Simulation summary

H interstitial in amorphous In-La-O (In:La = 5:1) by DD-PBE0 (remark: a learned potential made the glass; leaves out levels buried in the valence band) => SD over sites of the filled KS level of H, q = -1 0.29 eV
[As(H3SiO4)2(OH)] in water, trigonal pyramidal, singlet, ligand bound by 2 O, protonated at O ×6; ligand, in any protonation state: silicate by ωB97M-V/SMD//B3LYP-D4 with no outer waters => As partial atomic charge (IAO) 1.44 e, mean intrinsic atomic orbital (IAO) charge per H3SiO4 ligand -0.52 e, partial charge on the hydroxide ligand from intrinsic atomic orbital analysis -0.41 e, intrinsic atomic orbital (IAO) charge of the most positive hydrogen 0.435 e